DFT results

When an O atom (neighbours Zn at 1.86 Å (which has 3 O), In at 2.04 Å (5 O), In at 2.10 Å (5 O); 3.3 Å from the defect) at an O vacancy (charge +2; the missing O was bonded to 2 In and 1 Ga; nearest metals In at 2.3 Å, Ga at 2.9 Å, In at 3.0 Å, Ga at 3.7 Å and Ga at 3.8 Å) in InGaZnO4 with an amorphous structure is calculated with r2SCAN ΔSCF (remark: not checked against measurements; a learned potential made the glass; without the cell's charged background, about 0.2 eV higher per unit of positive charge), the O 1s core-level shift (CLS) from the mean O binding energy in the pristine film is -0.14 eV. We ran HSE06 ΔSCF on r2SCAN geometries on a germanium atom occupying a silicon lattice site complexed with a sulfur atom occupying an oxygen lattice site in low quartz (silica) (charge 0, atom: O with 1 Si at 1.62 Å and 1 Ge at 1.74 Å, 1.7 Å from the defect) (remark: such values missed their lab check) and found that its O 1s core-level shift (CLS) referenced to the ideal bulk crystal is -0.26 eV.